{"compound": "YAgS2", "space_group": "C2", "system": "(100) surface, 16.6 Å film", "method": "HSE06 hybrid DFT", "ionization potential [eV]": 6.64}
{"compound": "Cu4 W1", "space_group": "Pm", "system": "neutral Cu on the W site (CuW) (14-fold site), 30-atom cell, Cu-rich growth conditions", "method": "BEEF-vdW", "remark": "doubtful: it includes the strain energy of another functional's geometry", "formation enthalpy [eV]": 0.70}
{"compound": "Cl6 Ge1 Tl1 V1", "space_group": "P312", "system": "Cd dopant on a Tl site (Cd_{Tl}), with 25% cadmium", "method": "GGA-PBEsol", "remark": "doubtful: a label or description may not fit the structure that was computed", "doped-site bond distance d_avg, averaged over the 6 nearest neighbours [Å]": 2.982}
{"compound": "Ba2 Ir3 O9", "space_group": "I23", "method": "r2SCAN+rVV10", "remark": "doubtful: it includes the strain energy of another functional's geometry", "ΔEf [eV atom⁻¹]": -1.62}
{"compound": "As2 B4 P1 Sb1(010)", "space_group": "Cm", "system": "3.4 Å slab", "method": "HSE06 hybrid DFT", "calculated band gap Eg [eV]": 1.94}
{"compound": "Au2 In1 Pd1", "space_group": "P4/mmm", "system": "Hg dopant on an Au site (HgAu), 1 of 16 replaced", "method": "SG4", "near-Fermi-level density of states (DOS, window half-width ≈ 0.4 eV) [states/eV per atom]": 0.412}
{"compound": "NaAg11Sb4O16", "space_group": "P2", "method": "r2SCAN meta-GGA", "hole effective mass (harmonic mean over directions) [m_0]": 2.201}
{"compound": "Ir2 La6 Ni1 Pt1", "space_group": "R3", "system": "neutral Ir vacancy (VIr) (next to 6 La and 1 Ni), 30-atom supercell", "method": "r2SCAN meta-GGA", "near-Fermi-level density of states (DOS, window half-width ≈ 0.4 eV) [states/eV per atom]": 0.862}
{"compound": "W(110)", "space_group": "Pm-3n", "system": "15.1 Å slab", "method": "HSE06 hybrid DFT", "near-Fermi-level density of states (DOS, window half-width ≈ 0.2 eV) [states/eV per atom]": 0.569}
{"compound": "P1 Sc3 Te1(010)", "space_group": "P21/m", "system": "5.8 Å slab", "method": "TM", "near-Fermi-level density of states (DOS, window half-width ≈ 0.2 eV) [states/eV per atom]": 1.150}
{"compound": "Au2 Ba4 Cu1 Zn1", "space_group": "Cm", "method": "HSE06 hybrid DFT", "calculated band gap Eg [eV]": 0.00}
{"compound": "C5 Nb1 Zr4", "space_group": "R-3m", "system": "neutral C vacancy (VC) (site 2 of 3), 30-atom supercell", "method": "HSE06 hybrid DFT", "near-Fermi-level density of states (DOS, window half-width ≈ 0.4 eV) [states/eV per atom]": 0.201}
{"compound": "In3 Sb1 Se2", "space_group": "I4/mmm", "system": "neutral Se on the Sb site (SeSb), 30-atom supercell", "method": "r2SCAN+SOC", "near-Fermi-level density of states (DOS, window half-width ≈ 0.4 eV) [states/eV per atom]": 0.304}
{"compound": "HfPtGe", "space_group": "Pnma", "system": "(001) surface, 19.1 Å film", "method": "DFT-LDA", "remark": "doubtful: it includes the strain energy of another functional's geometry", "surface energy σ [J m⁻²]": 2.47}
{"compound": "Na1 O4 Pt3", "space_group": "Pm-3n", "system": "Sn dopant on a Pt site (SnPt), 1 of 12 replaced", "method": "HSE06 hybrid DFT", "remark": "doubtful: it includes the strain energy of another functional's geometry", "energy of substitution [eV]": -1.78}
{"compound": "Hf1 Ni6 Si6(10-11)", "space_group": "P6/mmm", "system": "7.4 Å slab", "method": "SOGGA", "remark": "doubtful: it includes the strain energy of another functional's geometry", "surface energy σ [J m⁻²]": 2.12}